Computed values

Mn2Te3 [R-3c]; PBEsol; average DOS within approximately ±0.2 eV of the Fermi level: 0.742 states/eV per atom; largest atomic spin magnetic moment: 2.771 μ_B
Ba2SnGeF12 [#12]; PBEsol; average of the 6 shortest interatomic distances from the Sn site: 1.976 Å
Ta4Ge3C [#215]; PBE; electronic density of states at the Fermi level N(EF): 0.530 states/eV per atom
ZrTiWN3 [#156]; MACE-MPA-0 (machine-learned potential); elastic stiffness c44: 122.9 GPa
Hf2Hg [#139]; PBE; mean atomic volume: 22 Å^3/atom
LiCaCu4 [Cmmm]; PBE; longest Cu bond length in the first coordination shell: 3.041 Å
Li2TaNbO6 [#146], -0.75% biaxial strain in the (0001) plane; MACE-MPA-0 (machine-learned potential); mean atomic volume: 11 Å^3/atom
WTiAl10 [#149], -1% uniaxial strain along [0001]; PBEsol; a-axis lattice constant: 4.914 Å; lattice constant c: 8.868 Å; crystallographic density Dx: 4.490 g/cm^3; average distance from each atom to its closest neighbor: 2.743 Å; shortest Al nearest-neighbour distance: 2.730 Å; longest Al bond length in the first coordination shell: 2.871 Å
Ba2PbTiO6 [#225]; MACE-MPA-0 (machine-learned potential); longitudinal acoustic velocity (polycrystalline average): 5.662 km s⁻¹; speed of sound (shear waves, polycrystal): 3.197 km s⁻¹; Debye characteristic temperature from elastic data: 432.9 K
Au2In3Sn [R3m]; rSCAN; average DOS within approximately ±0.2 eV of the Fermi level: 0.341 states/eV per atom
NiRu2 [#139]; PBEsol; average DOS within approximately ±0.2 eV of the Fermi level: 1.202 states/eV per atom; average Fermi velocity: 3.814 10⁵ m/s; direction-averaged Drude plasma frequency: 6.734 eV; in-plane Drude plasma frequency: 7.310 eV; unscreened plasma frequency along c: 5.402 eV; product of resistivity and electron mean free path, averaged over directions: 4.813 10⁻¹⁶ Ω m²
beta-K2Hg3Ge2S8, +2.25% shear strain between [001] and [010]; PW91; calculated bandgap: 1.5 eV; vs experiment: unstrained K2Hg3Ge2S8 (monoclinic, C2): band gap = 2.7 eV
MgCuW2O8 [#3]; PBE; largest atomic spin magnetic moment: 0.768 μ_B
TaNb5As2P4 [#44], -1% uniaxial strain along [001]; SevenNet-0 (machine-learned potential); mean atomic volume: 17 Å^3/atom
A-type Y2O3; PBE; static dielectric constant: 22; vs experiment: Y2O3 (cubic, Ia-3): static permittivity = 15
CdZn2S3 [#156], -1.2% uniaxial strain along [1-100]; TPSS; mean atomic volume: 22 Å^3/atom
In4Te2SeS [#156], +1.5% biaxial strain in the (0001) plane; PBE+D3(BJ); ΔE vs. the undeformed cell: 2.270 meV per atom; average in-plane stress (tensile positive): 0.903 GPa
FeB2O4F [#1]; PBE+U; a-axis lattice constant: 6.181 Å; b lattice parameter: 6.181 Å; lattice constant c: 6.308 Å
TlFeSe2O8 [#150]; r2SCAN; magnetic moment per atom: 0.4 μB per atom
KTe2O6 [#227]; MACE-MPA-0 (machine-learned potential); softest optical mode frequency at q = 0 (negative if unstable): 42.27 1/cm
K6MgTe4 [#186]; PET-MAD-S 1.6 (machine-learned potential); elastic stiffness c44: 8.40 GPa; ν_VRH: 0.310; longitudinal acoustic velocity (polycrystalline average): 2.938 km s⁻¹; speed of sound (shear waves, polycrystal): 1.542 km s⁻¹; Debye characteristic temperature from elastic data: 149.9 K
Ba2AlNbO6 [#123]; PET-OMat-S (machine-learned potential) (remark: without LO-TO splitting); ω_max(Γ): 672 1/cm
Ni3Cu4 [#12]; MEAM (force field); softest optical mode frequency at q = 0 (negative if unstable): 116.9 1/cm
Pt2GeSi [#26], +2.25% shear strain between [100] and [001]; PW91; average DOS within approximately ±0.2 eV of the Fermi level: 0.248 states/eV per atom